Task: estimate the CHGNet 0.3.0 (machine-learned potential) result for tetragonal BaTiO3 (P4mm).
Answer: relative energy E_rel (reference: Amm2 structure) 2.52 meV atom⁻¹